Formula	Case	Functional	Remark	Initial-state contribution to the O 1s binding energy shift from the average over O atoms in the defect-free film [eV]	ΔEB(O 1s, initial state) with respect to the same site in the defect-free cell [eV]
reduced-density amorphous InGaZnO4 (ρ = 5.53 g cm⁻³)	O atom (bonded to 2 Ga and 1 Zn; 3.05 Å from the defect) at interstitial H (charge -1; as a hydroxyl; nearest metals Zn at 2.5 Å, Zn at 2.5 Å, In at 2.6 Å, Ga at 2.7 Å and Ga at 2.9 Å)	DFT (r2SCAN)	not checked against measurements; a learned potential made the glass; metals trap two of the electrons, and in HSE06 such forms are almost never as stable as charge +1; without the cell's charged background, about 0.2 eV higher per unit of positive charge; with the core hole its sign may differ	0.58	0.29